Calculated properties

Crystal	Symmetry	Method	Energy of mixing from Ba3SSe2 and Sr3SSe2 in the Immm structure [meV/atom]
Ba3Sr3S2Se4	C2	LDA	14.70
monoclinic Ba1 S2 Se4 Sr5	C2/m	r2SCAN+D3(BJ)+SOC	9.769